{"formula": "CuZnO₂", "sg": "P3m1", "xc": "MACE-MPA-0 (machine-learned potential)", "remark": "without LO-TO splitting", "highest-frequency Γ mode without LO–TO splitting [cm-1]": 441}